Computed values

Calculations on the O-site N dopant in low-density a-InGaZnO4 (5.24 g/cc) (at an O site originally bonded to Ga at 1.80 Å, Ga at 1.87 Å, Zn at 1.95 Å) with HISS (remark: a learned potential made the glass; not checked against measurements, and a related check on crystals missed; one site in one model) yield a (-1/+1) level's depth below the conduction band minimum of 1.42 eV and a (-1/+1) level relative to the valence band maximum of 1.80 eV.